DFT results

LAK on r2SCAN geometries predicts that an O atom (bonded to 3 In and 1 Zn; 3.81 Å from the defect) at an O vacancy holding one H (charge -1; as H on metal; the missing O was bonded to 4 In; nearest metals In at 1.9 Å, In at 2.0 Å, In at 2.5 Å, In at 2.7 Å and Ga at 3.6 Å) in amorphous InGaZnO4 of low density (5.53 g/cm³) (remark: such values missed their lab check; a learned potential made the glass; metals trap two of the electrons, and in HSE06 such forms are almost never as stable as charge +1; includes a lasting rearrangement of the glass) has a nuclear quadrupole coupling constant C_Q of ¹⁷O of 0.97 MHz.
PBEsol gives the band of the rock of CH3 bonded to C (2 modes per cell) at the reacting site after the step O-H* + Ru(EtCp)(dmpd) → O-Ru(EtCp)* + Hdmpd (dmpd = 2,4-dimethylpentadienyl) on α-cristobalite SiO2(101) with a single-silanol density of 4.9 nm⁻² (cell area 1.6 nm²) (remark: not checked against measurements; the product may have lower forms; rough, from few k-points) an infrared band strength per cell, summed over the two in-plane axes of 9.3 km/mol.